Compound, Space group, System, Theory, Remark, Result
SrLa2Bi9, P4/mmm, -, LDA, -, density of states within about 0.4 eV of the Fermi energy 0.573 states/eV per atom
ZrMnGe, -, "film with its surfaces parallel to the (001) planes, slab thickness of about 14 Å, indexed in the ordered cell, Zr atoms nearest the surface replaced with Hf", HSE06, doubtful, work function 3.42 eV
La8PtAu2(110) surface, "C2/m, #12", 10.0-Å-thick slab, HSE06, doubtful: it includes the strain energy of another functional's geometry, surface energy per unit area 0.82 J m-2
MgNb2Rh3, P4/mmm, "(110) surface, 6.2 Å film", HSE06, -, calculated E_g 0.00 eV
TiSnSSe3, "Cm, #8", "ultrathin sheet, 2-layer-thick film", SG4, -, density of states within about 0.2 eV of the Fermi energy 0.262 states/eV per atom
KSrBr3, Cmcm, "Se substituting for Br (next to 2 K and 2 Sr), 1 in 18", DD-PBE0, -, calculated gap between the highest occupied and lowest unoccupied levels 3.658 eV; total magnetization of the cell 1 μB; largest local spin magnetic moment μ_spin 0.530 μB
V2MoO6(001) surface, "P42/mnm, #136", 16.5-Å-thick slab, HSEsol, doubtful: it includes the strain energy of another functional's geometry, surface energy per unit area -0.72 J m-2
ordered In0.2Ga0.8P0.8As0.2(010) surface, "Cm, #8", 3.9-Å-thick slab, r2SCAN+SOC, doubtful: it includes the strain energy of another functional's geometry, surface energy per unit area 0.63 J m-2
Mo3SnS6Se2, "P3m1, #156", "sulfur-site nitrogen (site 2 of 6), site fraction 1/18", r²SCAN, doubtful: it includes the strain energy of another functional's geometry, substitution energy E_sub 2.18 eV
ordered WVS3.5Se0.5, "P3m1, #156", "neutral antisite vanadium on the tungsten sublattice (site 2 of 2), cell size N_atoms = 36", GGA-PBEsol, -, density of states within about 0.4 eV of the Fermi energy 0.360 states/eV per atom; spin polarization near E_F -9.19 %; total magnetization of the cell 4.537 μB; largest local spin magnetic moment μ_spin 0.895 μB
Ta2MoAlN2, P4/nmm, "neutral Ta vacancy (site 1 of 2), 48-atom cell, from the pure elements", r2SCAN+D3(BJ)-ATM+SOC, doubtful: it includes the strain energy of another functional's geometry, E_f 2.78 eV
TaW2Mo3, "P4/mmm, #123", "tantalum-site tin, site fraction 1/4", GGA-PBEsol, -, substitution energy E_sub 1.10 eV